Computed values

formula, symmetry, functional, result
Ga3SiCP2N, Pm, DFT (r2SCAN), avg. distance from N to its 4 NNs 1.994 Å; avg. distance from P to its 4 NNs 2.301 Å
Th2NAsO, "P2/m, #10", DFT (PBEsol), avg. distance from N to its 4 NNs 2.379 Å
Zn2In2PNO2, "Pm, #6", DFT (r2SCAN), avg. distance from N to its 4 NNs 2.118 Å; avg. distance from P to its 4 NNs 2.350 Å